Computed values

CH3C(O)CHC(C)O/CoSi2(111) (Si-terminated) | rev-vdW-DF2 (remark: the surface itself rearranges) | d_min(C–Si), adsorbate C to surface Si: 1.83 Å | d_min(C–Co), adsorbate C to surface Co: 2.01 Å | d_min(O–Si), adsorbate O to surface Si: 1.72 Å | longest carbon-carbon bond length in the adsorbate: 1.49 Å | d_C–O of the adsorbed species: 1.33 Å
cyclo[C(CCH2)CCCHCH] adsorbed on Ni/Si-terminated NiSi(111) | rev-vdW-DF2 | d_min(C–Si), adsorbate C to surface Si: 1.88 Å | d_min(C–Ni), adsorbate C to surface Ni: 2.06 Å | longest carbon-carbon bond length in the adsorbate: 1.48 Å